First-principles data

Q: What does DFT (PBEsol) give for Pd4SeS7 in R3 (remark: doubtful: it includes the strain energy of another functional's geometry)?
A: The enthalpy of mixing ΔH_mix from the Pa3̄ end members PdSe₂ and PdS₂ is 15.60 meV/atom.